DFT results

formula, space group, functional, colour CIELAB (L*), colour CIELAB (a*), colour CIELAB (b*), colour CIELAB (C*)
Co-Rh-Zn-Sn compound CoRh4Zn2Sn, P4/mmm, DFT (r2SCAN), 80, 1, 0.00, 1
La2Pt4AlSi3, P-4m2, DFT (r2SCAN), 71, 7, 0.00, 7
La-Au-In compound LaAu3In7, R-3c, DFT (r2SCAN), 86, -1, 1, 1
Mg-Zn-In compound Mg14ZnIn, P4/mmm, DFT (r2SCAN), 96, 0.00, 0.00, 0.00
titanium chromium indium carbide Ti3CrIn2C2, P3m1, DFT (r2SCAN), 77, -1, 5, 5
Ba-Pd-Au compound BaPd3Au9, C2/m, DFT (r2SCAN), 77, 2, 3, 4
Pd5InGe, P4/mmm, DFT (r2SCAN), 84, 0.00, 3, 3
lanthanum nickel phosphide La3Ni4P4, Immm, DFT (r2SCAN), 72, -2, 3, 4
palladium indium antimonide Pd6In2Sb, P-62m, DFT (r2SCAN), 81, -3, 7, 7
Sr-Ir-In compound SrIrIn, C2/m, DFT (r2SCAN), 75, 0.00, 1, 1
La3In3AlGe2, P-62m, DFT (r2SCAN), 79, -2, -4, 4
Ta-Ru compound Ta2Ru3, I4/mmm, DFT (r2SCAN), 79, 0.00, 1, 1
silver indium antimonide Ag4InSb, F-43m, DFT (r2SCAN), 85, -4, -2, 4
Sr-Tl compound SrTl2, P63/mmc, DFT (r2SCAN), 87, -2, 6, 7
W-Fe-Al compound WFe4Al5, P4/mmm, DFT (r2SCAN), 78, 1, 3, 4
Ba-Sr-Mg-Zn compound BaSrMgZn, P4mm, DFT (r2SCAN), 81, -5, 1, 5
La-Al compound La3Al, Pmmn, DFT (r2SCAN), 85, -2, 1, 2
Mo2RuSi, Immm, DFT (r2SCAN), 80, 0.00, -1, 1
CaMg2Zn, Cmcm, DFT (r2SCAN), 90, -2, -2, 3
Ac-Ag-In compound Ac2Ag2In, Cmmm, DFT (r2SCAN), 79, -1, -1, 1
ZrIn5, Cm, DFT (r2SCAN), 87, 0.00, 0.00, 0.00
La4SbP3, Pmmm, r2SCAN+rVV10, 63, 3, -3, 5
Pt2AuBi4, Fd-3m, r2SCAN+rVV10, 81, 1, -4, 4
NbNi6Te2, I4mm, DFT (r2SCAN), 80, 2, 3, 3